Calculated properties

rev-vdW-DF2 predicts that inward diffusion of F at the Si-terminated (10-11) facet of the hexagonal phase of MoSi2 (weakest-bound atom of a 9.8 atoms/nm² F adlayer (7 per supercell), from its preferred adsorption site to its preferred subsurface site in the top 2.15 Å, others still adsorbed) (remark: not checked against measurements; metastable, as a structure with a displaced host atom lies lower; a whole plane shifted sideways, so it may depend on the slab's size; the saddle leads to a state with another adatom moved; not the effective barrier, as the route passes a lower minimum that would trap the atom) has a saddle-point energy relative to the initial site, ZPE not included of 3.90 eV.